When the Ga2 La1 Pd1 Zn1 (100) surface (No. 119) (6.5 Å film) is calculated with HSE, the E_vac − EF is 3.61 eV.
We ran GGA-PBEsol on an iron atom occupying a manganese lattice site in tetragonal Heusler MnRh2Sb (1 in 8) and found that its average DOS within approximately ±0.4 eV of the Fermi level is 0.500 states/eV per atom, its spin polarisation of the electronic states near the Fermi level is -2.04 %, its net magnetic moment of the simulation cell (spin only) is 32.28 μB and its maximum site-projected spin moment is 3.679 μB.
When Br1 I1 Mg2 Se1 (No. 12) is calculated with LDA, the bulk modulus B is 35 GPa.
We ran HSE on a neutral niobium vacancy defect (14-fold site) in Al1 Nb3 Ru4 (No. 123) (32-atom cell, from the pure elements) (remark: doubtful: it includes the strain energy of another functional's geometry) and found that its energy of formation is 1.74 eV.
When a neutral silicon vacancy defect in Co1 Ru1 Si2 Sr2 (No. 115) (24-atom cell, from the pure elements) is calculated with GGA-PBEsol, the energy of formation is 3.48 eV.
We ran r²SCAN on Cs5 Cu1 Sb2 (No. 166) and found that its mean atomic volume is 44.8 Å³ per atom.
We ran GGA-PBEsol on the Au2 Cu1 (010) surface (No. 62) (8.0 Å film) and found that its average DOS within approximately ±0.2 eV of the Fermi level is 0.361 states/eV per atom.
We ran HSE on Hf6C3N2O (P-1) and found that its average DOS within approximately ±0.4 eV of the Fermi level is 0.190 states/eV per atom.
When Al2CS (P-4m2) is calculated with PBEsol+D3(BJ), the calculated width of the largest electronic gap close to EF is 0.251 eV and the calculated energy gap between occupied and unoccupied states is 0.251 eV.
We ran r²SCAN on a neutral Ga-on-Y antisite in Mg3Y3CuZnGa (P3) (27-atom cell, from the pure elements) and found that its energy of formation is 1.74 eV.
When a sulfur atom occupying an arsenic lattice site (next to 1 Al and 3 Ga) in Al1 As1 Ga2 N2 (No. 156) (12.5% S) is calculated with r²SCAN, the a is 3.401 Å, the c-axis lattice parameter is 17.10 Å, the avg. dopant–NN distance (4 neighbors) is 2.341 Å and the change in average atomic volume is -0.267 %.
When the half-Heusler VRuSb (110) surface (12.7 Å film) is calculated with HSE, the calculated Eg is 0.59 eV.
We ran r²SCAN on a neutral oxygen vacancy defect (next to 1 Ni and 2 U) in β-UNiO4 (24-atom cell) and found that its net magnetic moment of the simulation cell (spin only) is 8.001 μB and its maximum site-projected spin moment is 1.646 μB.
We ran r²SCAN on the Ni5 Si1 (10-10) surface (No. 189) (11.0 Å film) and found that its E_vac − EF is 4.58 eV.
When a germanium atom occupying a gallium lattice site in ordered In0.75Ga0.25Sb (No. 115) (1 in 4) is calculated with r2SCAN+D3(BJ)-ATM (remark: doubtful), the net magnetic moment of the simulation cell (spin only) is 0.277 μB and the maximum site-projected spin moment is 0.040 μB.
When U2SiGeO8 (I-4) is calculated with HSE, the total magnetic moment per atom is 0.33 μB/atom.
When a substitutional rhodium impurity (site 3 of 3) in open-framework Si (Si24) (1 in 36) is calculated with GGA-PBEsol (remark: doubtful: the moment doesn't fit the electron count, so bands are partly filled on this k-mesh), the calculated energy gap between occupied and unoccupied states is 0.000 eV.
We ran r²SCAN on the Au1 Hf2 Rh2 (101) surface (No. 127) (10.3 Å film) and found that its E_vac − EF is 3.73 eV.
We ran r²SCAN on a manganese atom occupying a chromium lattice site in B2 Cr1 Ta2 (No. 127) (1 in 6) and found that its a is 5.902 Å, its c-axis lattice parameter is 3.229 Å, its avg. dopant–NN distance (4 neighbors) is 2.386 Å and its change in average atomic volume is -0.288 %.
We ran SCC-DFTB (tight binding) on a neutral C vacancy (site 4 of 4) in M-carbon (C) (C2/m) (32-atom cell, from the pure elements) and found that its energy of formation is 7.01 eV.
We ran LDA on Mg3Sc4Rh (P4/mmm) (remark: doubtful: a missing or small moment may come from starting with too little spin, or none) and found that its maximum site-projected spin moment is 0.001 μB.
When the Al1 Fe1 (001) surface (No. 74) (16.3 Å film) is calculated with GGA-PBEsol, the surface energy σ is 1.91 J/m^2.
When a neutral In vacancy in InGa3N2As2 (P3m1) (32-atom cell, from the pure elements) is calculated with r2SCAN+D4 (remark: doubtful: it includes the strain energy of another functional's geometry), the energy of formation is -0.76 eV.
When a boron atom occupying a silicon lattice site (4-fold site) in Ge2 N4 Si1 (No. 160) (1 in 4) is calculated with r²SCAN, the a is 5.660 Å, the c-axis lattice parameter is 13.90 Å, the avg. dopant–NN distance (4 neighbors) is 1.731 Å and the change in average atomic volume is -1.897 %.
When the Ag1 In2 Sc3 (10-10) surface (No. 164) (4.3 Å film) is calculated with r²SCAN, the calculated Eg is 0.00 eV.
We ran r²SCAN on a zinc atom occupying an aluminum lattice site (next to 3 Ir, 2 Ni and 3 Rh) in Al3 Ir1 Ni1 Rh1 (No. 156) (1 in 18) and found that its average DOS within approximately ±0.4 eV of the Fermi level is 0.471 states/eV per atom.
We ran r²SCAN on a neutral Pd-on-Te antisite (site 2 of 8) in HfPtPd2Te8 (P3m1) (36-atom cell) and found that its average DOS within approximately ±0.4 eV of the Fermi level is 0.351 states/eV per atom.
We ran HSE on the (110) surface of FeCo3Ni2 (C2/m) (9.6 Å film) (remark: doubtful: the run may have ended in a false, metastable or unconverged electronic or spin state) and found that its total magnetic moment per atom is 1.77 μB/atom.
We ran r²SCAN on a cobalt atom occupying a zinc lattice site (site 2 of 2) in 4H-ZnS (1 in 16) and found that its net magnetic moment of the simulation cell (spin only) is 3 μB and its maximum site-projected spin moment is 2.429 μB.
We ran r²SCAN on an iridium atom occupying a lead lattice site in galena (PbS) (No. 225) (6.25% Ir) and found that its calculated energy gap between occupied and unoccupied states is 0.000 eV.
When the C4 Mo1 Ta4 (100) surface (No. 87) (3.5 Å film) is calculated with GGA-PBEsol, the average DOS within approximately ±0.2 eV of the Fermi level is 0.760 states/eV per atom.
When the Mo4 Si3 W1 (101) surface (No. 140) (6.6 Å film) is calculated with r2SCAN+SOC, the average DOS within approximately ±0.2 eV of the Fermi level is 0.756 states/eV per atom.